formula  symmetry  theory  mean density of states in a window of roughly ±0.2 eV centred on E_F [states/eV per atom]
AuF4Na  P4/mmm  WC  0.159